Simulation summary

- KLiCeO3 (P21/m): r²SCAN average K Bader charge 0.85 e, average Li Bader charge 0.87 e, average Ce Bader charge 2.28 e, average O Bader charge -1.33 e